Computed values

crystal  space group  case  method  remark  result
V7W2Mo2  C2/m, #12  (001) surface, 5.7 Å film  HSE06  -  near-Fermi-level density of states (DOS, window half-width ≈ 0.2 eV) 0.734 states/eV per atom
CsSnF2Br  Cm, #8  (010) surface, 7.1 Å film  HSE06  doubtful: it includes the strain energy of another functional's geometry  surface energy 0.1 J/m²